First-principles data

formula; symmetry; case; theory; remark; result
ordered Ga0.875Al0.125As; F-43m; phosphorus atom occupying an aluminum lattice site, chemically ordered alloy; r²SCAN; -; "phosphorus Bader net charge at a total defect charge of +2 -0.12 e; phosphorus Bader net charge at a total defect charge of +1 -0.04 e; phosphorus Bader net charge at a total defect charge of 0 0.03 e"
bare Ir(111) slab; -; "surface Ir atom (bonded to 9 Ir, and to N of the adsorbate; 0.1 Å above the adsorbate-free surface's top heavy atom) beside intact adsorbed MeNH2, 0.98 nm⁻² coverage"; r2SCAN+rVV10; -; "Ir-Ir bond length (min) 2.72 Å; Ir-Ir bond length (max) 2.74 Å; substrate–adsorbate bond distance d(Ir–N) 2.15 Å"
Si2Cl6* → SiCl2SiCl3* + Cl* on Co-precovered Co/Si-terminated CoSi(100) (20.5 Co/nm²); -; supercell area of 1.17 nm²; optB88-vdW//rev-vdW-DF2; "the same calculation in rev-vdW-DF2 missed its lab check on clean surfaces' barriers; further bonds break past the saddle"; Ea,app (from the gas-phase reactant) -0.85 eV
C-type O3Y2; -; oxygen self-interstitial, overall spin moment 1 μB when the defect charge is +1, 0 μB when it is 0; HISS; "from an extrapolated curve; such barriers missed their lab check, and real ones can be far lower"; activation barrier for capture of an electron at charge +1, Marcus model 1.76 eV